Formula, Space group, experimental value, Theory, Magnetic moment per atom [μ_B/atom]
CaAlGeH, R-3m, -, r2SCAN+rVV10, 0.0
cubic LiMg2Si, Fm-3m, -, r2SCAN meta-GGA, 0.0
α-Cl2Hg3S2, -, -, r2SCAN+rVV10, 0.0
GdIr2, Fd-3m, "saturation moment per atom = 2.3 μB (MgCu2 type, 0 K)", r2SCAN meta-GGA, 2.4